Computed values

[DFT (r2SCAN)] Al7BN8 (Cm), aluminum-site lithium (LiAl), ordered alloy, Wyckoff position 4b, coordinated by 4 N at an average distance of 1.90 Å (remark: this charge state isn't settled): shortest Li–N bond length, q = +4 = 1.95 Å, off-center displacement of Li (charge state +4) = 1.46 Å, shortest Li–N bond length, q = +1 = 1.85 Å, off-center displacement of Li (charge state +1) = 0.25 Å, shortest Li–N bond length, q = -1 = 1.90 Å, off-center displacement of Li (charge state -1) = 0.08 Å